Simulation summary

| Crystal | Symmetry | System | Functional | Calculated smallest direct gap [eV] |
|---|---|---|---|---|
| Zn<sub>2</sub>Mg<sub>2</sub>SeTe<sub>3</sub> | R3m | - | r2SCAN meta-GGA | 2.082 |
| Ba<sub>4</sub>SeS<sub>2</sub>Te | Pmmm | +1.5% uniaxial strain along [001], other dimensions held | r2SCAN meta-GGA | 2.236 |